Calculated properties

Task: estimate the PBEsol result for Ca2Ge (dicalcium germanide) (space group P63/mmc) (at 8 GPa).
Answer: dilatation ΔV/V -13.90 %

Q: What does r²SCAN give for ordered Ge0.5Si0.5O2 (space group P321) (at 6 GPa)?
A: The dilatation ΔV/V is -10.87 %.

Q: What does r²SCAN give for Ag1 Cu1 In5 Sn1 (space group P4mm) (at 1 GPa)?
A: The dilatation ΔV/V is -1.908 %.

Task: estimate the PBEsol result for LiCu4PAs2 (space group P4/mmm) (at 16 GPa).
Answer: dilatation ΔV/V -20.42 %

Task: estimate the PBEsol result for C2 Ge1 Pb3 (space group P3m1) (at 2 GPa).
Answer: dilatation ΔV/V -2.997 %

Q: What does r²SCAN give for Ag1 Cu2 Sn1 (space group R-3m) (at 3 GPa)?
A: The dilatation ΔV/V is -2.538 %.

Task: estimate the PBEsol result for Hf2 O6 Sn1 (space group P-3m1) (at 2.5 GPa).
Answer: dilatation ΔV/V -0.992 %

Task: estimate the PBEsol result for Co2Ni2PbGe (space group P3m1) (at 2.5 GPa).
Answer: dilatation ΔV/V -1.673 %

Task: estimate the PBEsol result for klockmannite copper monoselenide (at 9 GPa).
Answer: dilatation ΔV/V -8.908 %

Q: What does PBE give for Pb5STe4 (space group I4/mmm) (at 0.5 GPa)?
A: The dilatation ΔV/V is -1.219 %.

Task: estimate the PBE+D3(BJ) result for Bi2 Ca1 Cu2 O8 Sr2 (space group I4/mmm) (at 4.5 GPa).
Answer: dilatation ΔV/V -4.447 %

Q: What does PBEsol give for Pb1 S6 Sr1 Ti2 (space group P4/mmm) (at 3 GPa)?
A: The dilatation ΔV/V is -3.244 %.

Q: What does PBEsol give for CuInC2O6 (space group R-3) (at 1.5 GPa)?
A: The dilatation ΔV/V is -1.570 %.

Q: What does PBE give for Al1 As1 In2 P2 (space group P3m1) (at 0.5 GPa)?
A: The dilatation ΔV/V is -0.791 %.

Task: estimate the r²SCAN result for Mo5B2Si (space group I4/mcm) (at 10 GPa).
Answer: dilatation ΔV/V -3.224 %

Task: estimate the rev-vdW-DF2 result for PbSiCSn (space group P3m1) (at 1 GPa).
Answer: dilatation ΔV/V -1.608 %

Task: estimate the r2SCAN+D3(BJ) result for SnZnO2 (space group P4mm) (at 0.5 GPa).
Answer: dilatation ΔV/V -1.611 %

Task: estimate the PBEsol result for Pr2CuS4 (space group I4/mmm) (at 2 GPa).
Answer: dilatation ΔV/V -2.160 %

Q: What does PBE give for Na2Li2TeSe3 (space group P3m1) (at 1.5 GPa)?
A: The dilatation ΔV/V is -5.338 %.

Q: What does rev-vdW-DF2 give for MoSO6 (space group Pmn21) (at 1.5 GPa)?
A: The dilatation ΔV/V is -5.682 %.

Task: estimate the rev-vdW-DF2 result for PbSiSb2 (space group R3m) (at 1 GPa).
Answer: dilatation ΔV/V -15.05 %

Task: estimate the PBEsol result for rutile germanium oxide (at 2.5 GPa).
Answer: dilatation ΔV/V -1.070 %

Q: What does PBEsol give for KLiTa2O6 (space group R32) (at 4.5 GPa)?
A: The dilatation ΔV/V is -3.105 %.

Q: What does r²SCAN give for Cd1 Pb1 Te2 (space group I4/mcm) (at 1.5 GPa)?
A: The dilatation ΔV/V is -3.308 %.

Task: estimate the r²SCAN result for tetragonal thallium monosulfide (space group I4/mcm) (at 8 GPa).
Answer: dilatation ΔV/V -16.13 %

Task: estimate the PBEsol result for Pb3 S4 Zn1 (space group R-3m) (at 2 GPa).
Answer: dilatation ΔV/V -2.807 %

Q: What does PBE give for Al4 C2 Ge1 (space group R3m) (at 8 GPa)?
A: The dilatation ΔV/V is -6.987 %.

Task: estimate the PBEsol result for L10 CoPt (space group P4/mmm) (at 4.5 GPa).
Answer: dilatation ΔV/V -1.683 %

Task: estimate the PBEsol result for Al4 Cu3 Ni5 (space group P3m1) (at 10 GPa).
Answer: dilatation ΔV/V -5.029 %

Task: estimate the PBE result for Al2 Ba1 O6 Zr1 (space group R32) (at 8 GPa).
Answer: dilatation ΔV/V -4.516 %

Q: What does PBE give for high-temperature hexagonal cesium trichlorocuprate(II) (space group P63/mmc) (at 1.5 GPa)?
A: The dilatation ΔV/V is -7.946 %.

Q: What does PBEsol give for ordered Mg0.5Zn0.5O (space group R3m) (at 4 GPa)?
A: The dilatation ΔV/V is -2.793 %.